Calculated properties

| compound | symmetry | functional | result |
|---|---|---|---|
| LaTiPO | P4/nmm | r²SCAN | C11 163 GPa; C12 69.3 GPa; C13 55.1 GPa; C33 126 GPa; C44 34.1 GPa; C66 59.1 GPa |
| CaPt2In3 | Pn-3m | r²SCAN | C11 125 GPa; C12 63.5 GPa; C44 12.7 GPa |
| C<sub>8</sub>H<sub>6</sub>O<sub>2</sub>N<sub>2</sub>S<sub>4</sub> | P-1, no. 2 | r²SCAN+rVV10 | C44 8.4 GPa; C55 8.7 GPa; C66 12.1 GPa; C14 1.6 GPa; C15 -2.5 GPa; C16 -3.6 GPa |
| Ta10Al6B | P-31m | r²SCAN | C11 328 GPa; C12 137 GPa; C13 104 GPa; C33 365 GPa; C44 108 GPa; C15 25.9 GPa |